{"compound": "RbKPd", "space_group": "F-43m", "method": "HSE06 hybrid DFT", "calculated E_gap [eV]": 0.90}